Calculated properties

UBi2O6 (P-3m1) | DSH | calculated band gap E_g: 3.31 eV
Nb₂PdSe₆ (C2/m), (100) in-plane biaxial strain of -1.5%, no out-of-plane cell relaxation | HSE06+D3(BJ) | calculated band gap E_g: 0.00 eV